With TASK on r2SCAN geometries, we obtain for bulk GaAs (F-43m) in which 1.56% of the arsenic sites are occupied by selenium (impurity density 3.4×10²⁰ cm⁻³) (periodically repeated neutral dopants, lattice constants fixed at the undoped r2SCAN values, no SOC) (remark: not checked against measurements) a VBM shift upon doping, with host-core alignment of -0.034 eV, an unfolded spectral weight of the valence band maximum of 99 %, a selenium character of the valence band edge of 0.6 %, a change in CBM energy due to doping, with the host atom cores as reference of -0.070 eV, a Bloch character retained by the conduction band edge of 93 % and a Se character at the bottom of the conduction band of 1.7 %. With r2SCAN with HSE06 band edges + a polaron self-interaction correction, we obtain for an Al_{Si} center in α-Si3N4 (6c Wyckoff site, 4 N neighbors, mean distance 1.73 Å) (remark: this method missed its lab check on levels) a ZPL of the conduction-band-to-defect transition (initial charge state 0) of 5.02 eV, a Franck–Condon relaxation energy on electron trapping by the 0 charge state of 0.76 eV, a ⟨ħω⟩ (e⁻ capture, initial q = 0) of 91 meV, a Huang–Rhys factor (lower bound) for electron capture in the 0 charge state of 8.3, a classical electron capture barrier ΔEb (initial charge 0) of 6.00 eV and an emission FWHM at 300 K for electron capture in charge state 0 of 0.64 eV. With HSE06 on r2SCAN geometries, we obtain for an O atom (neighbours Ga at 1.85 Å (which has 4 O), Ga at 1.89 Å (4 O), Zn at 1.93 Å (4 O); 3.27 Å from the defect) at an O vacancy (charge +2; the missing O was bonded to 2 In and 1 Zn; nearest metals In at 2.2 Å, Ga at 2.4 Å, Zn at 2.7 Å, Ga at 3.0 Å and In at 3.0 Å) in am-InGaZnO4 (remark: such values missed their lab check; a learned potential made the glass) a NQCC C_Q for ¹⁷O of 5.62 MHz and a quadrupole asymmetry parameter η of 0.72. Calculations on the gas-phase oxidative-addition pathway from Ir(CH2CHCH2)(CO)2 + SiH2Cl2 to IrH(CH2CHCH2)(SiHCl2)(CO)2 with PW6B95-D3(BJ)//ωB97X-D3(BJ) (remark: the same calculation in ωB97M-V missed its lab check on transition metals' reaction enthalpies) yield an enthalpy change from reactants to products at 298 K of -84.9 kJ mol⁻¹. With PBEsol, we obtain for structurally amorphous Ru80Al20 (melted and then quenched) (remark: one sample is partly crystalline; a learned potential made the glass) a representative Al-to-nearest-Al distance of 2.73 Å, a typical distance from Al to its nearest Ru neighbor of 2.49 Å and a representative Ru-to-nearest-Ru distance of 2.50 Å. With HISS, we obtain for F on O's site in amorphous In-Zn oxide (In:Zn = 1:3) (at an O site originally bonded to Zn at 1.95 Å, Zn at 1.99 Å, Zn at 2.04 Å, In at 2.08 Å, Fermi level at the conduction band minimum, against ½F2 and ½O2) (remark: a learned potential made the glass; not checked against measurements; one site in one model; may include the glass's own relaxation) an E_form, charge state +1 of -0.58 eV. With r2SCAN+rVV10, we obtain for the reaction MoO2Cl2 → MoO2Cl* + Cl* at a full inhibitor layer of bis(dimethylamino)dimethylsilane (bound by SiMe2(NMe2)2 → SiC6H17N2* + ½ H2; 1.9 per nm²), less one molecule per cell, on clean Ru(0001) (slab cell with a surface area of 1.57 nm²) (remark: not checked against measurements) a ΔE_rxn (separated reactants → adsorbed products) of -4.36 eV. With HSE06 on r2SCAN+rVV10 geometries, we obtain for rocksalt-structured AlN with 33.3% of its cation sites taken by Ca and 16.7% by V (stress-free, Al24Ca16V8N48 SQS supercell, one configuration) (remark: the same calculation in r2SCAN+rVV10 missed its lab check) an energy relative to the wurtzite phase of 137.9 meV per formula unit. Calculations on a Sn atom (in C4H13N2OSn; bonded to O and 2 N, and to O of the surface) of the adsorbed product of the step O-Sn(NMe2)3* + H2O → O-Sn(NMe2)2(OH)* + HNMe2 (earlier: Sn(NMe2)4 binds at O-H and loses NMe2 as HNMe2) on hydroxylated α-cristobalite SiO2(101) (single silanols, 4.9 OH/nm²) (0.61 nm⁻² coverage) with r2SCAN ΔSCF on r2SCAN+rVV10 geometries (remark: not checked against measurements; the product may have lower forms) yield a core-level Sn 3d5/2 binding-energy shift (relative to Sn bonded to 4 N in gaseous Sn(NMe2)4) of 1.33 eV, an initial-state part of the Sn 3d5/2 shift (relative to Sn bonded to 4 N in gaseous Sn(NMe2)4) of 1.63 eV and a final-state (screening) part of the Sn 3d5/2 shift (relative to Sn bonded to 4 N in gaseous Sn(NMe2)4) of -0.30 eV. With CCSD(T)//ωB97X-D3(BJ), we obtain for the gas-phase DEA reaction ScOF + e⁻ → ScF + O⁻ (remark: not checked against measurements) a thermochemical threshold Eth(0 K) of 5.27 eV. Calculations on the reaction GeH4(g) + Cl* → GeH3* + HCl(g) (exchange with a surface group; the two bonds swap partners) at a surface Si atom that is rebonded to a step on chlorine-covered silicon (001)-2×1 surface containing rebonded SB steps (lateral cell area of 4.73 nm²) with HSE06-D3(BJ)//r2SCAN+rVV10 (remark: not checked against measurements) yield a surface reaction barrier from the adsorbed reactant, E_act of 1.74 eV, a relative energy of the transition state (zero = separated reactants) of 1.42 eV, a ΔE‡_rev (adsorbed products) of 1.15 eV and an overall barrier height, largest energy difference between any state and a later, higher one, counting desorption of 1.74 eV. Calculations on a lone nitrogen adatom on the graphene surface with rev-vdW-DF2 (remark: the same calculation in r2SCAN+rVV10 missed its lab check on barriers) yield a minimum activation energy for surface diffusion by hopping of 0.865 eV. With RPBE-D3//r2SCAN+rVV10, we obtain for SiMe2(NMe2)2 adsorbed on amorphous HfO2 with 6.7 OH per nm² (undissociated, 0.84 molecules/nm²) (remark: not checked against measurements; one small patch, and a learned potential made the glass) an Ead (negative values indicate attraction to the surface) of -1.13 eV. With PBEsol + Landauer transport, we obtain for interstitial H at the (111) twin boundary in MnP-type NiSi (0.88 solute atoms per nm²) (remark: the same calculation in r2SCAN missed its lab check on pure metals' clean boundaries; may not be converged) a solute-induced increase in specific grain boundary resistance of 0.030 fΩ m², a Sharvin-corrected specific resistance of 1.50 fΩ m², a R̄ of 48.3 % and a Landauer conductance per unit area of 0.3213 ×10¹⁵ S/m². Calculations on Al-for-Ru substitution at the Σ5 (210)[001] symmetric tilt grain boundary in RuAl of CsCl type (antisite areal density 1/1.19 nm⁻²) with RPBE (remark: not checked against measurements) yield an embrittling potency per antisite atom in the Rice-Wang model, in the sign convention negative = embrittler and positive = cohesion enhancer, for the most stable site on either fracture surface of -0.63 eV. With PBEsol on r2SCAN+rVV10 geometries, we obtain for a free-standing (001) film of 6 cation layers cut from tetragonal (P42/nmc) Hf0.5Zr0.5O2 (indexed on a 3.6 × 3.6 × 5.2 Å cell, Hf and Zr in alternate planes, with 1 NH3 taken up on each face per 26 Å² cell) (remark: not checked against measurements) a polymorph energy of the bulk from which the slab was cut, measured from the monoclinic (P21/c) bulk of 106.7 meV per cation.